Computed values

[DFT-r2SCAN] HfZrO4 (HZO) (Pc), H_i-Mg_Hf pair, net magnetization 1 μB (q = -2), 0 μB (q = -3) (remark: one charge is never the lowest (negative U); the pair isn't bound at some charges; such values missed their lab check): Franck–Condon relaxation energy in charge state -2 after a vertical transition from charge state -3 = 2.06 eV
[DFT-r2SCAN] Ru (ruthenium) (Fm-3m), (110)[1-10] shear loading, all other σ_ij = 0: G (small strain) = 128 GPa
[G0W0@ωB97X-D3(BJ)//ωB97X-D3(BJ)] gaseous ZrEt, name: ethylzirconium (remark: not checked against measurements; a ground state's spin is unsure): ionization energy of occupied level 7, counted from the highest, degenerate levels grouped = 14.5 eV, ionization energy of occupied level 8, counted from the highest, degenerate levels grouped = 15.2 eV, ionization energy of occupied level 9, counted from the highest, degenerate levels grouped = 19.9 eV, ionization energy of occupied level 10, counted from the highest, degenerate levels grouped = 23.8 eV, ionization energy of occupied level 11, counted from the highest, degenerate levels grouped = 36.8 eV, ionization energy of occupied level 12, counted from the highest, degenerate levels grouped = 37.7 eV
[rev-vdW-DF2] Cl diffusion along the coincidence interface of Ir(111) with two sheets of graphene, surface cell ratio 13:16, relative rotation 13.9°, residual graphene strain -0.5% / -0.5% (remark: the same calculation in r2SCAN missed its lab check; an idealized interface): energy difference between substitutional Cl and the most stable state of Cl there = 0.51 eV, relative energy of the substitutional Cl–vacancy pair on Ir sites, referenced to the most stable Cl state there = 1.19 eV, energy of interstitial or interstitialcy Cl above the most favourable Cl configuration there = 0.00 eV